Calculated properties

r2SCAN gives CsPtNpO6 in Imma, no. 74 a Fermi-level density of states g(E_F) in the presence of SOC of 0.60 per eV per atom. r2SCAN gives WMnFe in R-3m, no. 166 a Fermi-level density of states g(E_F) in the presence of SOC of 0.79 per eV per atom and a cohesive energy including spin-orbit coupling of 5.00 eV/atom. r2SCAN gives Sr6PtAu2 in P2_1/c, no. 14 a Fermi-level density of states g(E_F) in the presence of SOC of 0.57 per eV per atom. r2SCAN gives Y3Zn3Sn2 in Cmcm, no. 63 a Fermi-level density of states g(E_F) in the presence of SOC of 0.43 per eV per atom. r2SCAN+rVV10 gives Na2SrHgSb2 in Pmc21 a Fermi-level density of states g(E_F) in the presence of SOC of 0.004 per eV per atom. r2SCAN gives Sc4Ni2RhAu in R-3m, no. 166 a Fermi-level density of states g(E_F) in the presence of SOC of 0.65 per eV per atom. r2SCAN gives Hf2FeIr9 in P4/mmm a Fermi-level density of states g(E_F) in the presence of SOC of 0.74 per eV per atom and a cohesive energy including spin-orbit coupling of 6.76 eV/atom. r2SCAN+rVV10 predicts that Y2PTe in P6_3/mmc, no. 194 has a Fermi-level density of states g(E_F) in the presence of SOC of 0.42 per eV per atom. r2SCAN gives NiCuSb4 in P2_1/c, no. 14 a Fermi-level density of states g(E_F) in the presence of SOC of 0.49 per eV per atom. r2SCAN gives MnPt12Sn3 in P4/mmm, no. 123 a Fermi-level density of states g(E_F) in the presence of SOC of 0.45 per eV per atom. r2SCAN predicts that ScHfAu6 in C2/m, no. 12 has a Fermi-level density of states g(E_F) in the presence of SOC of 0.40 per eV per atom. r2SCAN predicts that Mg6Ir2Cu in P-3m1, no. 164 has a Fermi-level density of states g(E_F) in the presence of SOC of 0.40 per eV per atom and a cohesive energy including spin-orbit coupling of 3.24 eV/atom. r2SCAN predicts that Sr2Pd3Sn in R-3m, no. 166 has a Fermi-level density of states g(E_F) in the presence of SOC of 0.40 per eV per atom. r2SCAN+rVV10 predicts that BaNi4Bi12 in Im-3 has a Fermi-level density of states g(E_F) in the presence of SOC of 0.62 per eV per atom. r2SCAN gives RhSn in Pnma, no. 62 a Fermi-level density of states g(E_F) in the presence of SOC of 0.40 per eV per atom. r2SCAN+rVV10 predicts that La8Bi4SbTe3 in R-3m, no. 166 has a Fermi-level density of states g(E_F) in the presence of SOC of 0.43 per eV per atom. r2SCAN predicts that FeRhPt4 in P-1 has a Fermi-level density of states g(E_F) in the presence of SOC of 0.87 per eV per atom and a cohesive energy including spin-orbit coupling of 5.21 eV/atom. r2SCAN predicts that MnPt12Ga3 in P4/mmm, no. 123 has a Fermi-level density of states g(E_F) in the presence of SOC of 0.75 per eV per atom. r2SCAN gives BiCd2HfO6 in R3 a Fermi-level density of states g(E_F) in the presence of SOC of 0.15 per eV per atom. r2SCAN gives PdAu5Ga4 in C2/m a Fermi-level density of states g(E_F) in the presence of SOC of 0.35 per eV per atom. r2SCAN gives YPt6Sb in P4/mmm a Fermi-level density of states g(E_F) in the presence of SOC of 0.33 per eV per atom. r2SCAN gives YCoIrB2 in I-4m2 a Fermi-level density of states g(E_F) in the presence of SOC of 0.30 per eV per atom and a cohesive energy including spin-orbit coupling of 6.15 eV/atom. r2SCAN gives La2Cu3Ga4Sn in P-4m2, no. 115 a Fermi-level density of states g(E_F) in the presence of SOC of 0.37 per eV per atom. r2SCAN gives Ag5Au2Ge in Pbam a Fermi-level density of states g(E_F) in the presence of SOC of 0.32 per eV per atom.